Simulation summary

| formula | case | functional | remark | ¹⁷O NMR quadrupolar coupling parameter C_Q [MHz] |
|---|---|---|---|---|
| InGaZnO$_{4}$ (amorphous, low density, 5.53 g/cm³) | O atom (bonded to 2 Ga and 1 Zn; 3.36 Å from the defect) at interstitial H (charge -1; as H on metal; nearest metals Ga at 1.7 Å, Ga at 2.0 Å, Zn at 2.9 Å, Ga at 2.9 Å and Ga at 3.4 Å) | HSE06 on r²SCAN geometries | such values missed their lab check; a learned potential made the glass; usually not the lowest form at this charge; includes a lasting rearrangement of the glass | 4.67 |